According to rev-vdW-DF2, TaW2MoSe8 [Pmm2] (+2% biaxial strain in the (010) plane) (remark: doubtful) has an average DOS within approximately ±0.4 eV of the Fermi level of 0.251 states/eV per atom. According to LDA, tetragonal Zr$_2$SrBaO$_6$ [P4/mmm, tetragonal] (at 12 GPa) has an electron effective mass of 0.45 m_e. According to PET-OMat-S (machine-learned potential), monoclinic Mg$_2$GeSiN$_4$ [Pc, monoclinic] (+1.5% uniaxial strain along [010], other dimensions held) has a strain energy per atom of 2.132 meV atom⁻¹ and a σ$_{uniaxial}$ (tensile > 0) of 4.045 GPa. At the PBE level, cubic MoK$_3$F$_6$ [Fm$\bar{3}$m, cubic] (at 10 GPa) shows a maximum spin magnetic moment on a single atom of 2.429 Bohr magnetons.